First-principles data

(2×1) reconstruction of clean Si(001), band of the Ge-H stretch of GeH3 bonded to Si (the lower in wavenumber of 2 such; one mode per cell) at the reacting site after the step GeH4(g) → GeH3* + H* (at the two atoms of one dimer (bare Si and bare Sn)), in-plane cell area of 2.4 nm²
functional: r²SCAN+rVV10
remark: not checked against measurements; the product may have lower forms
infrared intensity (per cell, field normal to the surface): 7.4 km/mol

(0001)-oriented β-Si$_{3}$N$_{4}$ with 6.0 NH$_{2}$ and 6.0 NH surface species per nm², band of the bend of NH bonded to two Si (2 modes per cell) at the reacting site before the step N-H* + SiCl4 → N-SiCl3* + HCl, in-plane cell area of 1.5 nm²
functional: r²SCAN+rVV10
remark: not checked against measurements
infrared intensity (per cell, field normal to the surface): 20 km/mol

amorphous InGaZnO4 with 6.9 OH per nm², band of the O-H stretch of hydrogen-bonded OH bonded to Ga and In (one mode per cell) at the reacting site after the step O-H* + TiCl4 → O-TiCl3* + HCl, 1.2 nm² cell
functional: r²SCAN+rVV10
remark: not checked against measurements; one small patch, and a learned potential made the glass; the product may have lower forms
infrared intensity (per cell, field normal to the surface): 38 km/mol

hydroxylated α-cristobalite SiO$_{2}$(101) (single silanols, 4.9 OH/nm²), band of the bend of OH bonded to Si (mixed with the Si-O stretch of OH bonded to Si; the lower in wavenumber of 2 such; 3 modes per cell) at the reacting site before the step O-MoOCl3* + H → O-MoOCl2* + HCl (earlier: MoOCl4 binds at O-H and loses Cl as HCl), in-plane cell area of 1.6 nm²
functional: rev-vdW-DF2
remark: not checked against measurements
infrared intensity (per cell, field normal to the surface): 92 km/mol

Ru(0001), with a quarter layer of O in hcp hollows (2×2), band of the bend of CH bonded to two C and Ru (mixed with the skeletal bend at CH bonded to two C and Ru; the 4th highest in wavenumber of 5 such; 11 modes per cell) at the reacting site after the step RuCp2 → C10H9Ru* + H* (RuCp2 dissociates at a C-H bond of a ring), in-plane cell area of 1.0 nm²
functional: PBEsol
remark: not checked against measurements; the product may have lower forms
infrared intensity (per cell, field normal to the surface): 8.2 km/mol

hydroxylated monoclinic HfO2(001), with 7.6 bridging OH per nm², band of the bend of OH bonded to two Hf (the 3rd highest in wavenumber of 4 such; 2 modes per cell) at the reacting site before the step O-H* + (O)2HfCl2* → (O)3HfCl* + HCl (earlier: HfCl4 binds at O-H and loses Cl as HCl, then the grafted group loses Cl as HCl to another O-H; one surface proton had also moved), 1.1 nm² cell
functional: rev-vdW-DF2
remark: not checked against measurements
infrared intensity (per cell, field normal to the surface): 48 km/mol

clean W(110) surface, band of the N-H stretch of NH bonded to C and two W (one mode per cell) at the reacting site after the step aniline → NHPh* + H* (aniline dissociates at a bond to H), in-plane cell area of 1.1 nm²
functional: r²SCAN+rVV10
remark: not checked against measurements; the product may have lower forms
infrared intensity (per cell, field normal to the surface): 3.4 km/mol

hydroxylated α-Al$_{2}$O$_{3}$(0001) surface with 15.3 bridging OH groups per nm², band of the wag of CH2 bonded to two C (one mode per cell) at the reacting site after the step O-H* + Si(nPr)Cl3 → O-Si(nPr)Cl2* + HCl, in-plane cell area of 1.4 nm²
functional: rev-vdW-DF2
remark: not checked against measurements; the product may have lower forms
infrared intensity (per cell, field normal to the surface): 0.1 km/mol

H$_{2}$S-covered zinc-blende ZnS(110) (one molecule per topmost Zn, degree of dissociation into SH and H equal to 1/3), band of the torsion of SH2 bonded to Zn (one mode per cell) at the reacting site before the step S-H* + HfCl4 → S-HfCl3* + HCl, in-plane cell area of 1.2 nm²
functional: PBEsol
remark: not checked against measurements; rough, from few k-points
infrared intensity (per cell, summed over both in-plane directions): 130 km/mol

clean Mo(110) surface, band of the up-and-down vibration of H bonded to three Mo (mixed with the in-plane vibration of H bonded to three Mo; one mode per cell) at the reacting site after the step SiH4 → SiH3* + H*, in-plane cell area of 1.1 nm²
functional: r²SCAN+rVV10
remark: not checked against measurements; the product may have lower forms
infrared intensity (per cell, field normal to the surface): 0.2 km/mol

bare monoclinic WO3(001), band of the antisymmetric Mo-O stretch of O bonded to Mo and W (mixed with the W-O stretch of O bonded to Mo and W; one mode per cell) at the reacting site after the step MoO2Cl2 → MoO2Cl* + Cl*, 1.1 nm² cell
functional: r²SCAN+rVV10
remark: not checked against measurements; the product may have lower forms; less sure, as it couples to atoms that were held
infrared intensity (per cell, field normal to the surface): 100 km/mol

TiN(111) with one monolayer of O continuing the lattice at the next N sites, every third O carrying H, band of the O-H stretch of OH bonded to three Ti (4 modes per cell), in-plane cell area of 0.9 nm²
functional: r²SCAN+rVV10
remark: not checked against measurements; an idealized termination
infrared intensity (per cell, field normal to the surface): 180 km/mol

bare Rh(111), band of the N-N stretch of NH2 bonded to N and Rh (mixed with the wag of NH2 bonded to N and Rh; one mode per cell) at the reacting site after the step N2H4 → NHNH2* + H* (N2H4 dissociates at a bond to H), 1.0 nm² cell
functional: PBEsol
remark: not checked against measurements; the product may have lower forms
infrared intensity (per cell, field normal to the surface): 8.1 km/mol

clean Ir(111) surface, band of the antisymmetric C-H stretch of CH3 bonded to N (the 3rd highest in wavenumber of 3 such; 2 modes per cell) at the reacting site after the step Ti(NMe2)4 → Ti(NMe2)3* + NMe2*, in-plane cell area of 1.0 nm²
functional: rev-vdW-DF2
remark: not checked against measurements; the product may have lower forms
infrared intensity (per cell, field normal to the surface): 0.3 km/mol

2×1-reconstructed (100) face of germanium with one hydrogen atom chemisorbed on every dimer atom, band of the antisymmetric C-H stretch of CH3 bonded to C (2 modes per cell) at the reacting site after the step Ge-H* + Hf(NEtMe)4 → Ge-NEtMe* + HfH(NEtMe)3, in-plane cell area of 1.3 nm²
functional: PBEsol
remark: not checked against measurements; the product may have lower forms
infrared intensity (per cell, field normal to the surface): 5.2 km/mol

bare GaN(10-10), band of the Ga-N stretch of N bonded to two C and Ga (mixed with the antisymmetric Ga-N stretch of N bonded to three Ga and Si; one mode per cell) at the reacting site after the step SiMe3(NMe2) → SiMe3* + NMe2*, 1.0 nm² cell
functional: PBEsol
remark: not checked against measurements; the product may have lower forms; rough, from few k-points
infrared intensity (per cell, summed over both in-plane directions): 110 km/mol